Calculated properties

[DFT (PBEsol)] Mn3Co2 in C2/c: energy of formation = -0.05 eV/atom